DFT results

Crystal, Case, Method, Remark, Si 2p3/2 CLS (ref.: Si bonded to 3 C and 1 Cl in gas-phase TMSCl) [eV]
α-cristobalite SiO₂(101) surface with 4.9 single silanol groups per nm², "Si atom (in C2H6ClSi; bonded to 2 C and Cl, and to O of the surface) of the adsorbed product of the step O-H* + SiMe3Cl → O-SiMe2Cl* + CH4, surface coverage 0.61 nm⁻²", PBEsol ΔSCF on r2SCAN+rVV10 geometries, not checked against measurements; the product may have lower forms, 0.81